Calculated properties

Crystal	Symmetry	System	Functional	Result
PtAuAsS₂	Cmc2₁	neutral sulfur vacancy defect (Vac_S)	DFT (r2SCAN)	change in total supercell magnetisation on introducing a vacancy 0.00 Bohr magnetons
Y₂MgCu₂	P4/mbm	-	DFT (r2SCAN)	minimum swap energy ΔE_swap over pairs of unlike atoms 0.93 eV
LiAlSi	F-43m	-	hybrid DFT (HSE06)	magnetic moment 0.0 Bohr magnetons per atom
Ba₃PtZn₂	Pnma	-	DFT (r2SCAN)	E_f -0.4 eV atom⁻¹